Compound  System  Theory  Remark  Bader charge of B (one atom 3.2 Å from the defect's centre) [e]  Bader charge of N (one atom 3.2 Å from the defect's centre) [e]  Bader charge of N (mean over 2 atoms 3.3 Å from the defect's centre) [e]  Bader charge of N (one atom 3.6 Å from the defect's centre) [e]  Bader charge of B (one atom 3.8 Å from the defect's centre) [e]  Bader charge of B (mean over 2 atoms 3.9 Å from the defect's centre) [e]
hexagonal boron nitride  nitrogen vacancy neighboring a carbon-on-boron substitution, at the experimental lattice parameters, charge state 0  r²SCAN  the vacancy's electrons may be shared out unevenly  2.21  -2.23  -2.22  -2.22  2.22  2.20